Computed values

We ran HSE06 on Ga2HgGeP4 in Pmn21 and found that its calculated band gap is 1.81 eV. We ran r²SCAN on the (011) surface of Mg2GaSbN4 in Pc (remark: may be polar) and found that its surface energy is 1.55 J/m2. We ran r²SCAN on HgSbO3 in P41212 (temperature: 300) and found that its lattice thermal conductivity in its best direction at 300 K by the Boltzmann equation in r2SCAN is 1.44 W/(m K), its mean lattice thermal conductivity with one isotope of each element at 300 K by the Boltzmann equation in r2SCAN is 1.18 W/(m K), its share of the heat-carrying phonons' scattering that is by four-phonon collisions at 300 K by the Boltzmann equation in r2SCAN is 14.2 %, its free path beyond which half of the heat is carried at 300 K by the Boltzmann equation in r2SCAN is 2.6 nm, its lattice thermal conductivity along a at 300 K by the Boltzmann equation in r2SCAN is 1.05 W/(m K) and its lattice thermal conductivity along b at 300 K by the Boltzmann equation in r2SCAN is 1.05 W/(m K). We ran r²SCAN+U on LiCrSe2O6 (11-22) in P3 and found that its surface energy is 0.65 J/m2.